Computed values

We ran r2SCAN on the (301) surface of FeCo8 (I4/mmm) and found that its work function is 5.1 eV. We ran HSE06 on CsCuO (I4/mmm) and found that its calculated smallest direct gap is 2.47 eV and its calculated E_gap with SO coupling is 2.46 eV. We ran r2SCAN on Cd₂CuInS₄ (I4̄) and found that its ionisation energy of a hydrogen-like donor is 14.4 meV, its effective Bohr radius of a hydrogenic donor is 47.5 Å and its total (electronic + ionic) dielectric constant ε_0 for screening of a point charge is 10.5. When Ag₂MgSe₄Si (Pc) is calculated with HSE06, the E_form is -0.7 eV/atom. We ran r2SCAN on CoGa₃Mg₂ (Cmcm) and found that its mass density is 5.60 g cm⁻³, its energy relative to competing phases is 27 meV atom⁻¹, its E_coh per atom is 2.95 eV/atom and its DOS at E_F is 0.35 per eV per atom. When RbSe₄Tb (P4/nbm) is calculated with r2SCAN, the mass density is 5.46 g cm⁻³ and the energy relative to competing phases is -3 meV atom⁻¹. We ran r2SCAN on GdHgSn₂ (P4/mmm) and found that its Wulff shape elongation is 1.02, its flatness of the equilibrium crystal shape is 1, its area-averaged γ of the equilibrium crystal shape (ECS) is 0.62 J/m², its 5 nm particle formation energy is -0.320 eV/atom and its Wadell sphericity of the Wulff polyhedron is 0.93. We ran G0W0 with spin-orbit coupling on MgS₂Zn (Pna2₁) and found that its calculated band gap is 4.6 eV. We ran PBEsol on the InNi₂Y₂(061) surface (Cmmm) (no spin) and found that its surface energy γ is 1.4 J/m². We ran r²SCAN+rVV10 on AgHg₂ (I4/mcm) and found that its E_form is 0.0 eV/atom. We ran r2SCAN on the GaNb₅Sn₂(211) surface (I4/mcm) and found that its surface energy γ is 2.0 J/m². When the CaCd₇O₈(112̄0) surface (P6̄m2) is calculated with r2SCAN, the surface energy γ is 0.9 J/m².